First-principles data

crystal  system  theory  remark  result
hydroxylated m-HfO2(-111) slab with 2.3 singly coordinated and 2.3 bridge-bonded OH groups per nm² of surface  C atom (in C6H14O2Ti; bonded to 3 H and C; 3.6 Å above the adsorbate-free surface's top heavy atom; one of 2 alike) of the adsorbed product of the step O-H* + O-Ti(OiPr)3* → (O)2Ti(OiPr)2* + iPrOH (earlier: Ti(OiPr)4 binds at O-H and loses OiPr as iPrOH), coverage 0.76 × 10¹⁴ cm⁻²  r2SCAN ΔSCF on r2SCAN+rVV10 geometries  not checked against measurements; the product may have lower forms  core-level C 1s binding-energy shift (relative to C bonded to 3 H and C in gaseous Ti(OiPr)4) -0.15 eV; initial-state part of the C 1s shift (relative to C bonded to 3 H and C in gaseous Ti(OiPr)4) 0.54 eV; final-state (screening) part of the C 1s shift (relative to C bonded to 3 H and C in gaseous Ti(OiPr)4) -0.69 eV
hydroxylated w-ZnO(0001) with a bridging OH coverage of 5.6 nm⁻²  C atom (bonded to 3 H and N; one of 4 alike) of intact adsorbed SiMe2(NMe2)2, coverage 0.92 × 10¹⁴ cm⁻²  PBEsol ΔSCF on r2SCAN+rVV10 geometries  not checked against measurements; the slab has an unscreened polarization field; a bond of the surface opens  core-level C 1s binding-energy shift (relative to C bonded to 3 H and N in gaseous SiMe2(NMe2)2) -2.11 eV
(NH2 + H)/AlN(10-10) (one Al-NH2 bond per top Al, one N-H bond per top N)  C atom (in C2H8AlN2; bonded to 2 H, C and Al) of the adsorbed product of the step N-AlEt2* + N2H4 → N-AlEt(NHNH2)* + C2H6 (earlier: AlEt3 monomer binds at N-H and loses Et as C2H6), coverage 1.08 × 10¹⁴ cm⁻²  HSE06 ΔSCF on r2SCAN+rVV10 geometries  not checked against measurements; the product may have lower forms  core-level C 1s binding-energy shift (relative to C bonded to 2 H, C and Al in gaseous AlEt3) -1.52 eV
α-cristobalite SiO2(101) surface with 4.9 single silanol groups per nm²  C atom (in C6H18Cl2GeSbSi2; bonded to 3 H and Si; one of 6 alike) of the adsorbed product of the step O-GeCl3* + Sb(SiMe3)3 → O-GeCl2(Sb(SiMe3)2)* + SiMe3Cl (earlier: GeCl4 binds at O-H and loses Cl as HCl), coverage 0.61 × 10¹⁴ cm⁻²  HSE06 ΔSCF on r2SCAN+rVV10 geometries  not checked against measurements; the product may have lower forms; less sure, as electrons probably drifted into a level that the hole pulls down  core-level C 1s binding-energy shift (relative to C bonded to 3 H and Si in gaseous Sb(SiMe3)3) 0.16 eV
clean W(110) surface  C atom (in C2H5; bonded to 2 H and C, and to 3 W of the surface; one of 2 alike) of the adsorbed product of the step ZnEt* → Zn* + Et* (earlier: ZnEt2 dissociates at its bond to Et), coverage 0.88 × 10¹⁴ cm⁻²  r2SCAN ΔSCF on r2SCAN+rVV10 geometries  not checked against measurements; the product may have lower forms  core-level C 1s binding-energy shift (relative to C bonded to 3 H and C in gaseous ZnEt2, after adding the adsorbate-free surface's work function) -0.61 eV; initial-state part of the C 1s shift (relative to C bonded to 3 H and C in gaseous ZnEt2, after adding the adsorbate-free surface's work function) 2.94 eV; final-state (screening) part of the C 1s shift (relative to C bonded to 3 H and C in gaseous ZnEt2, after adding the adsorbate-free surface's work function) -3.55 eV
F–Si(100)(2×1) with one Si–F bond per dimer atom  C atom (bonded to 3 H and N; C-N 1.47 Å; one of 2 alike) of intact adsorbed ZrCp(NMe2)3, coverage 0.85 × 10¹⁴ cm⁻²  r2SCAN ΔSCF on r2SCAN+rVV10 geometries  not checked against measurements; at best metastable, as a reacted form is lower  core-level C 1s binding-energy shift (relative to C bonded to 3 H and N in gaseous ZrCp(NMe2)3) 0.52 eV; initial-state part of the C 1s shift (relative to C bonded to 3 H and N in gaseous ZrCp(NMe2)3) 2.12 eV; final-state (screening) part of the C 1s shift (relative to C bonded to 3 H and N in gaseous ZrCp(NMe2)3) -1.60 eV
hydroxylated monoclinic ZrO2(-111) surface (4.5 bridging OH/nm²)  C atom (bonded to 3 H and C; one of 6 alike) of intact adsorbed SiH2(NHtBu)2, coverage 0.75 × 10¹⁴ cm⁻²  HSE06 ΔSCF on r2SCAN+rVV10 geometries  not checked against measurements; a bond of the surface opens  core-level C 1s binding-energy shift (relative to C bonded to 3 H and C in gaseous SiH2(NHtBu)2) -0.82 eV
bare GaN(10-10)  C atom (in C2H6N; bonded to 3 H and N; one of 2 alike) of the adsorbed product of the step Hf(NMe2)4 → Hf(NMe2)3* + NMe2*, coverage 1.01 per nm²  PBEsol ΔSCF on r2SCAN+rVV10 geometries  not checked against measurements; the product may have lower forms  core-level C 1s binding-energy shift (relative to C bonded to 3 H and N in gaseous Hf(NMe2)4, a mean over 8 such atoms) -0.56 eV
SiO2/4H-SiC(1-100) interface  C atom (bonded to 1 C at 1.34 Å and 3 Si at 1.96 to 1.99 Å; bonded to the added C; 0.2 Å into the 4H-SiC from the interface) at interstitial C (charge +1; spin moment 1 μB; 1.1 Å into the amorphous SiO2 from the interface) in a stack  r2SCAN ΔSCF on HSE06 geometries  atoms' shifts narrowly missed their lab check; one small model of the interface; the mean of any spin-split line; includes a wider rearrangement of the stack; atoms move off their sites  core-level C 1s binding-energy shift (relative to the same atom without the defect) 1.28 eV
pristine am-Al2O3 surface  C atom (bonded to 3 H, and to Al of the surface) of intact adsorbed InMe3, coverage 0.90 × 10¹⁴ cm⁻²  PBEsol ΔSCF on r2SCAN+rVV10 geometries  not checked against measurements; one small patch, and a learned potential made the glass; partly dissociated, with a bond stretched by over 18%; at best metastable, as a reacted form is lower  core-level C 1s binding-energy shift (relative to C bonded to 3 H and In in gaseous InMe3) -0.12 eV
clean Ru(0001) surface  C atom (bonded to H and 2 C, and to Ru of the surface; one of 3 alike) of intact adsorbed ZrCp(NMe2)3, coverage 0.99 × 10¹⁴ cm⁻²  PBEsol ΔSCF on r2SCAN+rVV10 geometries  not checked against measurements; partly dissociated, with a bond stretched by over 18%  core-level C 1s binding-energy shift (relative to C bonded to H, 2 C and Zr in gaseous ZrCp(NMe2)3, after adding the adsorbate-free surface's work function) -0.42 eV
clean Mo(110) surface  C atom (in C2H6NSi; bonded to 3 H and N; one of 2 alike) of reacted SiH3(NMe2) (split into C2H6NSi (on Mo) and 3 × H (on Mo)), coverage 0.89 × 10¹⁴ cm⁻²  RPBE ΔSCF on r2SCAN+rVV10 geometries  not checked against measurements; other products may be lower; the hole is probably overscreened in this small cell; a charge-transfer final state, so the main line may lie higher  core-level C 1s binding-energy shift (relative to C bonded to 3 H and N in gaseous SiH3(NMe2), after adding the adsorbate-free surface's work function) -1.21 eV